- α-TeO2 (space group P41212), -3% biaxial strain in the (110) plane: r2SCAN+D3(BJ) energy relative to the unstrained structure 13.33 meV/atom, mean in-plane normal stress in the tension-positive convention -5.440 GPa
- Pb<sub>4</sub>AtI<sub>7</sub> (space group Cm, #8): rVV10 cell volume per atom 43.1 Å3/atom